Task: estimate the r2SCAN with spin–orbit coupling result for C8H6CdCl2N4 (Cmcm, no. 63).
Answer: intrinsic Seebeck coefficient along the a axis at 900 K 1014 uV/K, undoped b-axis Seebeck coefficient at 900 K 932 uV/K and intrinsic Seebeck coefficient along the c axis at 900 K -755 uV/K

Q: What does r2SCAN+rVV10 give for the 197Au Mössbauer spectrum of BaGdAuSe3 (Cmcm)?
A: The Au Mössbauer ΔE_Q is -1.00 mm/s, the electric field gradient V_zz at Au is -8.43 ×10²¹ V/m² and the EFG asymmetry parameter η at the Au site is 0.87.

Task: estimate the r2SCAN with spin–orbit coupling result for MnPd7Sb2 (I4/mmm).
Answer: magneto-crystalline anisotropy energy density K_MCA -0.14 MJ/m³ and magnetocrystalline anisotropy energy -0.15 meV per magnetic atom

Q: What does r²SCAN give for Y5Ga2Ge (I4/mcm, no. 140)?
A: The number of electrons per f.u. not assigned to any atom is 0.15.

Task: estimate the r2SCAN+rVV10 result for K2HgThI6 (R3, no. 146).
Answer: electric field gradient V_zz at Hg 0.52 ×10²¹ V/m², EFG asymmetry parameter η at the Hg site 0.00, size of the Hg NMR quadrupolar coupling C_Q 4.89 MHz and highest ν_NQR(Hg) 2.45 MHz

Task: estimate the r²SCAN result for the 193Ir Mössbauer spectrum of IrGe2 (Pnnm, no. 58).
Answer: Ir Mössbauer ΔE_Q -2.36 mm/s, electric field gradient V_zz at Ir -14.1 ×10²¹ V/m² and EFG asymmetry parameter η at the Ir site 0.72

Q: What does r2SCAN+rVV10 give for tetragonal Ba2OTe(001) grown on cubic In2O3(100)?
A: The W_sep is 0.65 J/m² and the dipole-induced potential shift at the interface is -1.99 eV.

Q: What does r2SCAN with HSE06 band edges give for Sr2AlNbO6 (Fm-3m) (remark: only lower bounds)?
A: The p-type pinning energy E_pin(p) − E_VBM is 1.05 eV and the n-type doping limit (E_CBM − E_F) is 0.11 eV.

Q: What does r²SCAN give for NaTeF6 (P312, no. 149)?
A: The cell volume per atom is 15 Å3/atom.

Task: estimate the r2SCAN+rVV10 result for the 197Au Mössbauer spectrum of C16H14AuI3N2S4 (P2_1/m, no. 11).
Answer: Au Mössbauer ΔE_Q -5.33 mm/s, electric field gradient V_zz at Au -48.5 ×10²¹ V/m² and EFG asymmetry parameter η at the Au site 0.46

Q: What does HSE give for NaTl3V2Cl9 (C2/m)?
A: The computed band gap is 0.6 eV.

Q: What does r2SCAN with HSE06 band edges give for a Mg-on-Ba antisite in monoclinic barium magnesium disilicate (optimal growth conditions for forming the defect)?
A: The ΔE_f(q = +1) with the Fermi energy at the VBM is 0.71 eV.

Q: What does r²SCAN give for Y4RhIn (F-43m)?
A: The number of electrons per f.u. not assigned to any atom is 0.14.

Q: What does r²SCAN give for Hf4C3N (Pm-3m, no. 221)?
A: The chroma in the CIE L*a*b* colour space is 2.

Task: estimate the r2SCAN with spin–orbit coupling result for CsEu2Cl5 (I4/mcm, no. 140).
Answer: magneto-crystalline anisotropy energy density K_MCA 1.19 MJ/m³, magnetocrystalline anisotropy energy 0.86 meV per magnetic atom, anisotropy field 4.3 T, magnetic hardness parameter κ 1.74 and theoretical maximum energy product 99 kJ/m³

Q: What does r²SCAN give for Sr2Au6Al (Fm-3m, no. 225)?
A: The electric field gradient V_zz at Au is -14.2 ×10²¹ V/m², the EFG asymmetry parameter η at the Au site is 0.00, the size of the Au NMR quadrupolar coupling C_Q is 188 MHz and the highest ν_NQR(Au) is 94.0 MHz.